Calculated properties

Calculations on tetragonal Ni11Ge2Se4 (No. 99) ((001) plane strained biaxially by -1.2%) with rev-vdW-DF2 yield an electronic density of states near the Fermi level (within about 0.4 eV) of 0.674 states/eV per atom, a strain-induced change in total energy of 2.354 meV per atom and an average in-plane stress (tensile positive) of -2.352 GPa.